{"compound": "CaCu2SiTeSe3", "space_group": "Cm", "method": "r²SCAN", "largest eigenvalue of κ_lat (r2SCAN, phonon BTE, T = 300 K) [W m-1 K-1]": 1.39}
{"compound": "AgInSeS", "space_group": "I212121", "system": "(101) surface", "method": "r²SCAN", "surface energy γ [J m⁻²]": 0.38}
{"compound": "Hf2Pd3Zn", "space_group": "P-3m1, trigonal", "method": "r²SCAN", "ΔH_f [eV/atom]": -0.65}
{"compound": "SrAl2As2O7(01-18) slab", "space_group": "R-3c, rhombohedral", "method": "r²SCAN", "surface energy γ [J m⁻²]": 0.96}
{"compound": "BeSiAsP", "space_group": "Cc, monoclinic", "method": "r²SCAN+rVV10", "ΔH_f [eV/atom]": -0.37}
{"compound": "Mn2CoGe3", "space_group": "Cmmm, orthorhombic", "method": "r²SCAN", "largest local moment [Bohr magnetons]": 2.50, "saturation magnetisation μ_0M_s [T]": 0.00, "magnitude of the spin polarisation of the Fermi-level density of states [%]": 0.00, "energy of the lowest non-ferromagnetic order relative to the ferromagnetic state [meV per magnetic atom]": -28}
{"compound": "TiRhZn", "space_group": "P-3m1, trigonal", "method": "r²SCAN", "ΔH_f [eV/atom]": -0.64}
{"compound": "AgSbS16F6", "space_group": "C2/c, monoclinic", "method": "r²SCAN+rVV10", "magnetic moment [μB per atom]": 0.00}